Calculated properties

Crystal; Symmetry; System; Method; Conduction-band effective mass [m₀]
LiH3O2; C2/m; -0.75% biaxial strain in the (001) plane; LDA; 0.53
C₆H₄N₂Se; P2₁/c, monoclinic; -; rVV10; 2.85
thortveitite-type lutetium disilicate; -; at p = 1.5 GPa; r²SCAN; 0.48
PbGeSi4N8; I-4; +4.5% shear strain between [100] and [001]; r²SCAN; 0.42